Calculated properties

r²SCAN+rVV10 with HSE06 band edges gives Ni(001) on SrHfO3(001) (orthorhombic perovskite structure) an electron injection barrier of 1.93 eV.
r²SCAN+rVV10 with HSE06 band edges gives hexagonal NbSe₂ (0001) on top of cubic BaSnO₃ (100) (remark: this method failed a lab check: a barrier's change between two metals on one substrate) an electron injection barrier of 1.57 eV and a hole injection barrier of 1.02 eV.
r²SCAN+rVV10 with HSE06 band edges gives orthorhombic CuTe (001) on top of tetragonal Ga₂AsP (100) [zincblende (110)] (remark: this method failed a lab check: a barrier's change between two metals on one substrate) an electron injection barrier of 1.35 eV and a hole injection barrier of 0.408 eV.
r²SCAN+rVV10 with HSE06 band edges gives hcp Er (0001) on top of hexagonal AlN (0001)A (remark: this method failed a lab check: a barrier's change between two metals on one substrate; 4f levels left out) an electron injection barrier of 2.88 eV and a hole injection barrier of 2.76 eV.
r²SCAN+rVV10 with HSE06 band edges gives R32 Ni3Se2(10-11) on F-43m SiC(110) (remark: this method failed a lab check: a barrier's change between two metals on one substrate) an electron injection barrier of 0.439 eV and a hole injection barrier of 1.79 eV.
r²SCAN+rVV10 with HSE06 band edges gives tetragonal TaO₂ (100) on top of α-GaF₃ (0001) (remark: this method failed a lab check: a barrier's change between two metals on one substrate) an electron injection barrier of 0.940 eV and a hole injection barrier of 6.82 eV.
r²SCAN with HSE06 band edges predicts that Y on Ga2AsP(001) (remark: this method failed a lab check: a barrier's change between two contacts on one III–V crystal; this method failed a lab check: a barrier's change between two nitrides or other such compounds on Si or Ge) has an electron injection barrier of 0.574 eV and a hole injection barrier of 1.23 eV.
r²SCAN+rVV10 with HSE06 band edges predicts that I4/m Nb5Se4(110) on Pnma InSbS3(001) (remark: this method failed a lab check: a barrier's change between two metals on one substrate) has an electron injection barrier of -0.0211 eV and a hole injection barrier of 2.17 eV.
r²SCAN+rVV10 with HSE06 band edges predicts that hexagonal Zr₅Si₃ (0001) on top of trigonal La₂O₂Se (0001) (remark: this method failed a lab check: a barrier's change between two metals on one substrate) has an electron injection barrier of 1.02 eV and a hole injection barrier of 2.24 eV.
r²SCAN+rVV10 with HSE06 band edges gives P63/mmc Ru(10-11) on C2/c Y2SiO5(11-1), fit 2 (remark: this method failed a lab check: a barrier's change between two metals on one substrate) an electron injection barrier of 2.80 eV and a hole injection barrier of 3.76 eV.
r²SCAN+rVV10 with HSE06 band edges gives face-centered cubic Th (111) on top of rhombohedral RbPrSe₂ (10-14) (remark: this method failed a lab check: a barrier's change between two metals on one substrate; 4f levels left out) an electron injection barrier of 0.295 eV and a hole injection barrier of 2.22 eV.
r²SCAN+rVV10 with HSE06 band edges gives Pm-3m TiTc(111) on Pmn21 Ag3PS4(010) (remark: this method failed a lab check: a barrier's change between two metals on one substrate) an electron injection barrier of 1.58 eV and a hole injection barrier of 0.713 eV.